grain-boundary diffusion of Ti in the bcc Mo Σ13 (431)[-111] symmetric tilt boundary; RPBE (remark: the same calculation in r2SCAN missed its lab check); Ti_Mo–V_Mo pair migration barrier along [-111] 1.39 eV; Ti_Mo–V_Mo pair migration barrier along [2-57] 1.45 eV; barrier to titanium migration by an interstitial or interstitialcy mechanism along [-111] 1.07 eV; barrier to titanium migration by an interstitial or interstitialcy mechanism along [2-57] 1.18 eV